{"formula": "a free-standing (112) film of 8 cation layers cut from tetragonal (P42/nmc) HfO2", "case": "indexed on a 3.6 × 3.6 × 5.2 Å cell, with 1 × (O replaced by NH) on each face per 36 Å² cell", "xc": "one-shot HSE06 on r2SCAN+rVV10 orbitals and geometries", "remark": "not checked against measurements; the bare film is only metastable; it may have no barrier to the lower form; only metastable", "formation energy per NH replacing one O of the pristine slab, using NH3 and producing H2O (negative if favorable) [eV]": 0.607}
{"formula": "free-standing (011) slab of polar orthorhombic (Pca21) Hf0.5Zr0.5O2 with 8 cation layers", "case": "polar axis: c, ordering: alternate Hf/Zr planes, surface substitution: O → NH, count on each face: 3 per 37 Å² cell", "xc": "r2SCAN on r2SCAN+rVV10 geometries", "remark": "not checked against measurements; includes the effect of the field from its faces' net charge; the bare film is only metastable; it may have no barrier to the lower form; only metastable", "formation energy per NH replacing one O of the pristine slab, using NH3 and producing H2O (negative if favorable) [eV]": 1.015}
{"formula": "free-standing (100) slab of polar orthorhombic (Pca21) ZrO2 with 6 cation layers", "case": "polar c axis, coverage of 2 HF per 26 Å² on each face", "xc": "HSE06 on r2SCAN+rVV10 geometries", "remark": "not checked against measurements; the bare film is only metastable", "E_ads per HF on the clean slab (negative if exothermic) [eV]": -1.743}